DFT results

formula  space group  system  functional  remark  result
Y₅Nb₂O₁₂  C2/m, no. 12  biaxially strained by +2% in the (001) plane, cell otherwise fixed  MACE-MPA-0 (machine-learned potential)  -  strain-induced change in total energy 11.24 meV atom⁻¹; average in-plane stress (σxx + σyy)/2 (tensile > 0) 6.241 GPa
ScIn3S6  R-3  -0.5% biaxial strain in the (10-10) plane  PET-OMat-S (machine-learned potential)  -  strain-induced change in total energy 0.366 meV atom⁻¹; average in-plane stress (σxx + σyy)/2 (tensile > 0) -0.525 GPa
galena (lead sulfide)  Fm3̄m, no. 225  biaxially strained by +1% in the (110) plane, cell otherwise fixed  r2SCAN  -  strain-induced change in total energy 2.082 meV atom⁻¹; average in-plane stress (σxx + σyy)/2 (tensile > 0) 1.294 GPa
Ag₂HgSiS₄  Pmn2₁, no. 31  -4.5% (001) biaxial strain  MACE-MPA-0 (machine-learned potential)  -  strain-induced change in total energy 22.12 meV atom⁻¹; average in-plane stress (σxx + σyy)/2 (tensile > 0) -3.224 GPa
CaMgGe  P-62m  +0.8% uniaxial strain along [0001]  PET-OMat-S (machine-learned potential)  -  strain-induced change in total energy 0.365 meV atom⁻¹; axial stress under uniaxial loading (tensile positive) 0.619 GPa
CrVZrN3  P3m1  +1.5% biaxial strain in the (0001) plane  PBEsol  -  strain-induced change in total energy 6.271 meV atom⁻¹; average in-plane stress (σxx + σyy)/2 (tensile > 0) 7.156 GPa
BaCdPt  P4/nmm, no. 129  +1.2% (001) biaxial strain  PET-OMAD-S (machine-learned potential)  -  strain-induced change in total energy 1.393 meV atom⁻¹; average in-plane stress (σxx + σyy)/2 (tensile > 0) 0.776 GPa
MgCo₆GaC₂  Fm3̄m, no. 225  ε_[111] = +1.5%, uniaxial  PET-OMat-S (machine-learned potential)  -  strain-induced change in total energy 1.662 meV atom⁻¹; axial stress under uniaxial loading (tensile positive) 3.364 GPa
Ta₂TiSi₃C₆  P3m1, no. 156  +2% (112̄0) biaxial strain  r2SCAN  -  strain-induced change in total energy 12.61 meV atom⁻¹; average in-plane stress (σxx + σyy)/2 (tensile > 0) 8.293 GPa
Ti4CoCu8Al3  P4/mmm  -0.8% biaxial strain in the (001) plane  r2SCAN  doubtful  strain-induced change in total energy 0.668 meV atom⁻¹; average in-plane stress (σxx + σyy)/2 (tensile > 0) -1.116 GPa
ZrAs2O6F2  P-3m1  +2.4% uniaxial strain along [0001], other dimensions held  rev-vdW-DF2  -  strain-induced change in total energy -0.228 meV atom⁻¹; axial stress under uniaxial loading (tensile positive) 0.279 GPa
Co₅Pd₄Ni  P3m1, no. 156  ε_[11̄00] = -1%, uniaxial  EAM (force field)  -  strain-induced change in total energy 0.643 meV atom⁻¹; axial stress under uniaxial loading (tensile positive) -1.609 GPa
MgCd2Hg2Te5  I-4m2  +2% uniaxial strain along [001]  PBEsol  -  strain-induced change in total energy 0.946 meV atom⁻¹; axial stress under uniaxial loading (tensile positive) 0.459 GPa
SrHg₂Ga₂  P4/nmm, no. 129  +1% (110) biaxial strain  PET-OMat-S (machine-learned potential)  -  strain-induced change in total energy 0.885 meV atom⁻¹; average in-plane stress (σxx + σyy)/2 (tensile > 0) 0.570 GPa
Sc₄CoCu₂Ga  R3̄m, no. 166  -2.4% (101̄0) biaxial strain  PET-OMat-S (machine-learned potential)  -  strain-induced change in total energy 9.189 meV atom⁻¹; average in-plane stress (σxx + σyy)/2 (tensile > 0) -3.608 GPa
orthorhombic ZnGeN2  Pna21  +1% uniaxial strain along [001]  PET-MAD-S 1.6 (machine-learned potential)  -  strain-induced change in total energy 1.163 meV atom⁻¹; axial stress under uniaxial loading (tensile positive) 3.353 GPa
ordered Cd₀.₅Hg₀.₅S  Pna2₁, no. 33  -1.5% (001) biaxial strain  PBEsol  -  strain-induced change in total energy 3.330 meV atom⁻¹; average in-plane stress (σxx + σyy)/2 (tensile > 0) -1.423 GPa
NaAgZnSnS₄  I4̄, no. 82  +2% (100) biaxial strain  r2SCAN  -  strain-induced change in total energy 2.546 meV atom⁻¹; average in-plane stress (σxx + σyy)/2 (tensile > 0) 0.838 GPa
VCu2Ge  I4/mmm  -2% uniaxial strain along [110]  SevenNet-0 (machine-learned potential)  -  strain-induced change in total energy 3.866 meV atom⁻¹; axial stress under uniaxial loading (tensile positive) -5.111 GPa
cubic strontium titanate  Pm3̄m, no. 221  +2.4% (111) biaxial strain  SevenNet-l3i5 (machine-learned potential)  -  strain-induced change in total energy 14.07 meV atom⁻¹; average in-plane stress (σxx + σyy)/2 (tensile > 0) 7.483 GPa
BaSrRhH₅  Imm2, no. 44  ε_[100] = +2.4%, uniaxial  vdW-DF-cx  -  strain-induced change in total energy 1.279 meV atom⁻¹; axial stress under uniaxial loading (tensile positive) 1.148 GPa
Co₂Sn₃  P4̄c2, no. 116  -2% (001) biaxial strain  MACE-MPA-0 (machine-learned potential)  -  strain-induced change in total energy 8.367 meV atom⁻¹; average in-plane stress (σxx + σyy)/2 (tensile > 0) -3.756 GPa
Fe2Co7Pt3  Cm  -1% biaxial strain in the (001) plane  PET-OMat-S (machine-learned potential)  -  strain-induced change in total energy 1.881 meV atom⁻¹; average in-plane stress (σxx + σyy)/2 (tensile > 0) -2.545 GPa
Bi2Te3  Fdd2  -2% biaxial strain in the (100) plane  PET-OMat-S (machine-learned potential)  doubtful: it relaxed to a cell whose proportions differ from the given one's by over 8%  strain-induced change in total energy 2.918 meV atom⁻¹; average in-plane stress (σxx + σyy)/2 (tensile > 0) -0.534 GPa